SiCl3F on the mixed nickel/silicon-terminated NiSi (111) surface was studied in rev-vdW-DF2, where its internal F-Si bond length of the adsorbate equals 1.59 Å and its longest silicon-chlorine bond length in the adsorbate equals 2.03 Å.
SiF3I on the silicon-terminated IrSi(011) surface, Miller index referred to axes b < a < c was studied in rev-vdW-DF2, where its internal F-Si bond length of the adsorbate equals 1.58 Å and its internal Si-I bond length of the adsorbate equals 2.42 Å.